Calculated properties

S at the (11-21)[1-100] symmetric tilt grain boundary in hcp Ru (one solute atom per 0.84 nm²) was studied in DFT-r2SCAN (remark: not checked against measurements; the host has moments that may be an artifact), where its surface binding energy of the solute relative to a substitutional site in bulk Ru, negative for binding, at the most stable site on either fracture surface equals -4.99 eV.